Computed values

BiLa3O7 [Cmcm, #63] was studied in r²SCAN, where its total magnetic moment per atom equals 0.00 μB per atom.